Formula; Space group; Case; measured; Theory; Calculated band gap [eV]
K2LuTe2Cl; P63/mmc; -; -; hybrid DFT (HSE06); 2.1
NaThCoH6 (sodium thorium cobalt hydride); F-43m, no. 216; -; -; DFT (r2SCAN); 0.7
SrZr(BO3)2; R-3, no. 148; -; -; hybrid DFT (HSE06); 6.5
Pb2InBr5 (lead indium bromide); I4/mcm, no. 140; -; -; DD-RSH-CAM with spin-orbit coupling; 3.1
H6Si2O; P2_1, no. 4; -; -; hybrid DFT (HSE06); 6.4
LaScS4; P21; -; -; hybrid DFT (HSE06); 0.8
LaVON2; Pma2, no. 28; -; -; hybrid DFT (HSE06); 0.8
Na2YBiS4 (sodium yttrium bismuth sulfide); C2, no. 5; -; -; hybrid DFT (HSE06); 1.6
Gd2RhTl8; P4/mmm; -; -; DFT (r2SCAN); 0.0
Y-Au compound YAu8; I4/mmm, no. 139; -; -; DFT (r2SCAN); 0.0
rubidium hexafluorotantalate; R-3, no. 148; -; -; G0W0 with spin-orbit coupling; 11.1
TiVN2 (titanium vanadium nitride); F-43m, no. 216; NM calculation; -; DFT (r2SCAN); 0.0
potassium bicarbonate; P-1, no. 2; -; -; DD-RSH-CAM; 10.5
RbAlS2 (rubidium aluminum sulfide); C2/c, no. 15; -; -; r2SCAN+rVV10; 4.0
NaBiCd2Se4 (sodium bismuth cadmium selenide); P-3m1, no. 164; -; -; hybrid DFT (HSE06); 1.7
MgPdSi2S6; C2/m, no. 12; -; -; hybrid DFT (HSE06); 2.2
LaAsTe; Pnma, no. 62; start: r²SCAN; -; GW (G0W0@r2SCAN); 0.4
Ga3AsS3; Cm, no. 8; -; -; DFT (r2SCAN); 1.2
CsBeAlF6 (cesium beryllium aluminum fluoride); P2_1/m, no. 11; -; -; DFT (r2SCAN); 7.3
sodium tetrahydroxyborate; P2_12_12_1, no. 19; -; -; an optimally tuned hybrid; 9.4
LaMn3Cr4O12; Im-3; -; -; DFT (r2SCAN); 1.7
anti-Ruddlesden-Popper Sr4Sb2O; I4/mmm; -; -; DD-r2SCANH with spin-orbit coupling; 1.7
Li4Mn2AgAs3 (lithium manganese silver arsenide); Imm2, no. 44; -; -; hybrid DFT (HSE06); 1.2
LaYNCl3; P2_1/m, no. 11; -; -; hybrid DFT (HSE06); 3.6
Na3AlP2 (sodium aluminum phosphide); Ibam, no. 72; -; -; vdW-DF3-opt2; 1.4
Cs2CoO3; Cmcm; -; -; hybrid DFT (HSE06); 3.1
NaCrH4 (sodium chromium hydride); P2_1/c, no. 14; -; -; hybrid DFT (HSE06); 2.6
ReNCl4; I4; -; -; DD-r2SCANH with spin-orbit coupling; 2.3
alpha-MnTe; P63/mmc; -; band gap 1.3 eV (NiAs type, bulk crystal); r2SCAN+rVV10; 0.7
Cs3GaF6 (cesium gallium fluoride); Fm-3m, no. 225; -; -; DFT-PBE; 5.9
BaAl2Te4 (barium aluminum telluride); P4/nbm, no. 125; -; -; DFT (r2SCAN); 2.0
barium hexafluorosilicate; F-43m, no. 216; -; -; DFT-PBE; 7.6